Calculated properties

When MoO2Cl2 adsorbed on a full inhibitor layer of butanethiol (bound by BuSH + OH* → C4H9S* + H2O; 2.7 per nm²), less one molecule per cell, on non-crystalline TiO₂ with 4.1 surface OH groups per square nanometer (slab cell with a surface area of 1.46 nm²) is calculated with r2SCAN+rVV10 (remark: one patch of a glass that a learned potential made), the shortest distance from the molecule's O to the surface's Ti is 2.15 Å, the shortest distance from the molecule's Cl to the surface's Ti is 2.49 Å, the shortest distance from the molecule's Mo to an inhibitor's S is 2.50 Å, the height of the precursor's Mo above the undisturbed layer's top heavy atom is -0.5 Å and the net Bader charge of the adsorbed molecule is -0.26 e. We ran r2SCAN+rVV10 on MoOF4 adsorbed on bare TiN(100) slab (slab cell with a surface area of 1.16 nm²) and found that its shortest distance from the molecule's O to the surface's Ti is 1.79 Å, its shortest distance from the molecule's F to the surface's Ti is 1.99 Å, its shortest distance from the molecule's Mo to the surface's N is 2.11 Å, its elongation of the molecule's most stretched Mo-O bond on adsorption is 18 % and its net Bader charge of the adsorbed molecule is -1.66 e.